Simulation summary

crystal	space group	method	result
Rh5InAl4	P4/mmm	r²SCAN	interband ε_2 at 3 eV 11; interband ε_2 at 5 eV 5.4
Sc2NiZnC	P4/mmm	r²SCAN	mean Bader atomic volume of scandium 11.1 Å³; mean Bader atomic volume of nickel 16.1 Å³; mean Bader atomic volume of zinc 24.4 Å³; mean Bader atomic volume of carbon 12.9 Å³